When As4GeS8 (space group F-43m, no. 216) (at 1.5 GPa) is calculated with DFT-PBEsol, the calculated band-gap energy is 0.63 eV.

When C40 CrSi2 (space group P6222) (+1.5% biaxial strain in the (0001) plane) is calculated with TASK, the calculated band-gap energy is 0.55 eV. In experiments on unstrained CrSi2 (P6222), the band gap is 0.3 eV (approximate value).